We ran PBE on a sheet of Bi2S3 and found that its mean nearest-neighbour distance is 2.650 Å, its thickness excluding van der Waals radii is 5.631 Å, its a is 4.034 Å, its b-axis lattice constant is 10.41 Å and its average distance from Bi to its 3 nearest neighbors is 2.701 Å.
We ran PBEsol on the (110) surface of MoFeCuMg (space group P4mm) (7.5 Å film) and found that its mean nearest-neighbour distance is 2.508 Å, its distance between the top and bottom atomic planes of the slab is 6.457 Å and its minimum nearest-neighbour distance is 2.393 Å.
We ran PBE on a (010)-oriented surface of Al3InP2Sb2 (space group #8) (10.6 Å film) and found that its mean nearest-neighbour distance is 2.467 Å, its distance between the top and bottom atomic planes of the slab is 9.289 Å and its minimum nearest-neighbour distance is 2.319 Å.
When the (10-10) surface of wurtzite CdTe (space group P63mc) (12.1 Å film) is calculated with PBE, the mean nearest-neighbour distance is 2.820 Å, the distance between the top and bottom atomic planes of the slab is 9.994 Å and the minimum nearest-neighbour distance is 2.748 Å.
We ran PBEsol on a (101)-oriented surface of BaCr2As2 (space group #139) (3.8 Å film) (remark: not the ground state) and found that its mean nearest-neighbour distance is 2.575 Å, its distance between the top and bottom atomic planes of the slab is 2.516 Å and its minimum nearest-neighbour distance is 2.415 Å.
We ran r²SCAN on a (100)-oriented surface of SnSiO4 (space group #113) (6.8 Å film) and found that its mean nearest-neighbour distance is 1.740 Å, its distance between the top and bottom atomic planes of the slab is 6.460 Å and its minimum nearest-neighbour distance is 1.634 Å.
We ran PBE on a (100)-oriented surface of TiWO5 (space group #31) (5.7 Å film) and found that its mean nearest-neighbour distance is 1.782 Å, its distance between the top and bottom atomic planes of the slab is 5.823 Å and its minimum nearest-neighbour distance is 1.695 Å.
When a (010)-oriented surface of CoFe (space group #65) (6.0 Å film) is calculated with PBEsol, the mean nearest-neighbour distance is 2.382 Å, the distance between the top and bottom atomic planes of the slab is 4.021 Å and the minimum nearest-neighbour distance is 2.350 Å.
We ran r²SCAN on a (11-20)-oriented surface of Pb2STe (space group #166) (6.7 Å film) and found that its mean nearest-neighbour distance is 2.930 Å, its distance between the top and bottom atomic planes of the slab is 4.753 Å and its minimum nearest-neighbour distance is 2.788 Å.
We ran PBE on the (100) surface of rutile VO2 (space group P42/mnm) (9.2 Å film) and found that its mean nearest-neighbour distance is 1.840 Å, its distance between the top and bottom atomic planes of the slab is 8.836 Å and its minimum nearest-neighbour distance is 1.753 Å.
When a (110)-oriented surface of Sn2F3I (space group #63) (4.1 Å film) is calculated with PBEsol, the mean nearest-neighbour distance is 2.289 Å, the distance between the top and bottom atomic planes of the slab is 2.531 Å and the minimum nearest-neighbour distance is 2.096 Å.
We ran PBE on a (11-20)-oriented surface of RhCo (space group #187) (5.3 Å film) and found that its mean nearest-neighbour distance is 2.469 Å, its distance between the top and bottom atomic planes of the slab is 4.034 Å and its minimum nearest-neighbour distance is 2.417 Å.
When a (001) thin film of MgAg2 (about 10 Å thick ({0001} on the underlying hexagonal axes), with Al for the outermost Ag) is calculated with PBEsol, the mean nearest-neighbour distance is 2.805 Å, the thickness excluding van der Waals radii is 7.620 Å and the d_NN between a substituted site and the rest of the film is 2.776 Å.
When a (10-10)-oriented surface of Re2C (space group #194) (7.4 Å film) is calculated with PBE, the mean nearest-neighbour distance is 2.106 Å, the distance between the top and bottom atomic planes of the slab is 5.532 Å and the minimum nearest-neighbour distance is 2.077 Å.
When a (11-20)-oriented surface of In2AlNP2 (space group #156) (7.7 Å film) is calculated with PBEsol, the mean nearest-neighbour distance is 2.231 Å, the distance between the top and bottom atomic planes of the slab is 6.820 Å and the minimum nearest-neighbour distance is 2.077 Å.
When a (010)-oriented surface of Ga3AlP3As (space group #8) (3.9 Å film) is calculated with PBE, the mean nearest-neighbour distance is 2.325 Å, the distance between the top and bottom atomic planes of the slab is 2.753 Å and the minimum nearest-neighbour distance is 2.303 Å.
When a (0001)-oriented surface of Zr3CN (space group #148) (5.3 Å film) is calculated with PBEsol, the mean nearest-neighbour distance is 2.116 Å, the distance between the top and bottom atomic planes of the slab is 3.775 Å and the minimum nearest-neighbour distance is 2.084 Å.
When a (11-20)-oriented surface of Al2Ni (space group #164) (8.3 Å film) is calculated with PBEsol, the mean nearest-neighbour distance is 2.396 Å, the distance between the top and bottom atomic planes of the slab is 7.099 Å and the minimum nearest-neighbour distance is 2.316 Å.
We ran LDA on a (001)-oriented surface of VSi2 (space group #70) (12.5 Å film) and found that its mean nearest-neighbour distance is 2.429 Å, its distance between the top and bottom atomic planes of the slab is 10.54 Å and its minimum nearest-neighbour distance is 2.376 Å.
When the (100) surface of MgCdHg3S5 (space group Imm2) (8.3 Å film) is calculated with r²SCAN, the mean nearest-neighbour distance is 2.466 Å, the distance between the top and bottom atomic planes of the slab is 6.736 Å and the minimum nearest-neighbour distance is 2.388 Å.
When a (111)-oriented surface of purple plague (Al2Au) (space group #225) (10.4 Å film) is calculated with PBEsol, the mean nearest-neighbour distance is 2.578 Å, the distance between the top and bottom atomic planes of the slab is 8.382 Å and the minimum nearest-neighbour distance is 2.554 Å.
When a 2D form of CdMnBr2Cl2 is calculated with PBEsol, the mean nearest-neighbour distance is 2.603 Å, the thickness excluding van der Waals radii is 3.184 Å, the a is 3.778 Å, the b-axis lattice constant is 6.640 Å, the average distance from Cl to its 3 nearest neighbors is 2.577 Å and the average distance from Br to its 3 nearest neighbors is 2.714 Å.
We ran PBE on a (11-20)-oriented surface of Zn2SSe (space group #156) (7.9 Å film) and found that its mean nearest-neighbour distance is 2.336 Å, its distance between the top and bottom atomic planes of the slab is 6.474 Å and its minimum nearest-neighbour distance is 2.269 Å.
We ran PBEsol on a (110) thin film of NiAl (about 8 Å thick, with Ga for the outermost Al) and found that its mean nearest-neighbour distance is 2.435 Å, its thickness excluding van der Waals radii is 6.291 Å and its d_NN between a substituted site and the rest of the film is 2.486 Å.